Bi2O3 (P21/c) by HSE06 -> theoretical smallest direct band-gap energy Eg,dir 3.41 eV, theoretical Eg (with SOC) 3.11 eV, theoretical direct gap Eg,dir with spin-orbit coupling included 3.15 eV; vs experimental value: Bi2O3 (β): band gap = 2.75 eV (powder, particles about 150 nm); Bi2O3 (β, tetragonal, P-421c): band gap = 2.58 eV
Sc3RuCu2 (P4/mmm) by r2SCAN -> DOS(EF) 0.60 per eV per atom
Zn2RuCl8 (P-1) by r2SCAN+rVV10 -> volume 22.7 Å³/atom
Hf4CoGe (P4/mcc) by r2SCAN -> Co atomic magnetic moment μ(Co) 0.11 μ_B
SrFe2Al9 (P6/mmm) by r2SCAN -> formation energy -0.25 eV per atom
ZrCu2Al4 (P21/m) by r2SCAN -> wavelength of the dip in R(λ) 650 nm, reflectivity at the dip 54 %
LiTlHPO3 (C2) by r2SCAN+rVV10 -> average partial charge on lithium by Bader partitioning 0.90 e, average partial charge on thallium by Bader partitioning 0.78 e, average partial charge on hydrogen by Bader partitioning -0.61 e, average partial charge on phosphorus by Bader partitioning 3.66 e, average partial charge on oxygen by Bader partitioning -1.58 e
Tutton salt Tl2Mn(SeO4)2·6H2O by r2SCAN+U -> stiffness matrix element C11 32.9 GPa, stiffness matrix element C12 19.2 GPa, stiffness matrix element C13 21.2 GPa, stiffness matrix element C22 39.6 GPa, stiffness matrix element C23 16.4 GPa, stiffness matrix element C33 42.4 GPa
C18H20O (P-1) by HSE06 -> theoretical Eg 3.89 eV
Pt9Cu2Au (P4/mmm) by r2SCAN -> volume 14.9 Å³/atom
C10H14FN5O5 (P21) by r2SCAN+rVV10 -> ΔE_hull 219 meV per atom, energy of cohesion 4.69 eV per atom, density 1.66 g/cm³
AsP3 (Cm) by r2SCAN+rVV10 -> ΔE_hull 61 meV per atom, energy of cohesion 3.36 eV per atom, density 3.08 g/cm³
C14H8N2O2 (P21/c) by r2SCAN+rVV10 -> formation energy -0.07 eV per atom
Zr2ON2 (P1) by r2SCAN -> effective mass mn* for electrons 7° away from [110] 0.63 m_e, effective mass mn* for electrons 10° away from [101] 0.72 m_e, effective mass mn* for electrons 11° away from [011] 0.84 m_e
Nd2Pd3Ge5 (Ibam) by r2SCAN -> interband part of Im ε(ω) at a photon energy of 0.5 eV 88, interband part of Im ε(ω) at a photon energy of 0.75 eV 56, interband part of Im ε(ω) at a photon energy of 1 eV 36, interband part of Im ε(ω) at a photon energy of 1.25 eV 27, interband part of Im ε(ω) at a photon energy of 1.5 eV 24, interband part of Im ε(ω) at a photon energy of 2 eV 19
Ho2NiGe6 (Amm2) by r2SCAN -> small-sphere absorption in water over the 400–700 nm range 13 μm²/μm³, small-sphere absorption in water over the 700–1350 nm range 4.0 μm²/μm³